According to PET-OMat-S (machine-learned potential), Pd2AgGa (P4/mmm) has a volume per atom of 15.7 A^3/atom.
At the r2SCAN+rVV10 level, ordered Si0.25Ge0.75O2 (P2/m, no. 10) shows a volume per atom of 8.9 A^3/atom.